Computed values

[DFT (r2SCAN)] interstitial H in amorphous In-Ge oxide (In:Ge = 5:1), mean over sites (remark: a learned potential made the glass; not checked against measurements; in r2SCAN it would probably ionise first at some sites): lowest Em for one H jump from metal to metal, charge -1 = 0.78 eV
[DFT (r2SCAN)] diamond cubic Si (Fd-3m), Ge on Si's site next to S on Si's site, net spin 1 μB at charge +1 and 0 μB at charge 0: configuration-coordinate difference ΔQ between the q = +1 and q = 0 equilibrium geometries = 0.83 amu^½ Å, maximum ionic displacement between the +1 and 0 charge states = 0.08 Å